ωB97X-D3(BJ) predicts that the bimolecular oxidative-addition reaction between PtCl2(CO)(g) and H2S(g) producing PtH(SH)Cl2(CO)(g) has an activation entropy ΔS‡ at 298 K and 1 bar for the singlet pathway from isolated reactants of -152.0 J/(mol K) and a zero-point vibrational energy contribution to the enthalpy of activation from separated reactants along the singlet path of 3.5 kJ/mol.